Simulation summary

Compound & Symmetry & System & Method & V/N [A^3/atom] \\
\hline
cobalt phosphosulfide & P2$_{1}$3 & - & PET-OMAD-S (machine-learned potential) & 12.7 \\
Pb$_{4}$SnSe$_{3}$Te$_{2}$ & I4mm & -2% biaxial strain parallel to (001) & r2SCAN & 30.8 \\
MnPt$_{2}$Co$_{3}$ & C2/m & - & PBEsol & 12.4 \\
CuRu$_{4}$Ni$_{3}$ & P2/m & - & vdW-DF3-opt2 & 12.4 \\